Simulation summary

At the r2SCAN meta-GGA level, a (3 1 0) slab of Ga₄SiSe₄ [I-4, #82] shows a surface energy σ of 0.63 J/m^2.
At the r2SCAN meta-GGA level, Ti2NbB6 [R-3m] shows a ρ_ph(300 K) along the best-conducting direction (r2SCAN, SOC-corrected where applicable) of 5.60 μΩ cm.